Q: What does DFT (r2SCAN) give for a (103)-oriented surface of ThCr2Si2-type ScCo$_2$Si$_2$ (no spin)?
A: The surface energy per unit area is 2.06 J m-2.

Task: estimate the r2SCAN+rVV10 result for a (001)-oriented surface of Sc$_3$RuBr$_4$ in P2$_1$/m.
Answer: surface energy per unit area 0.13 J m-2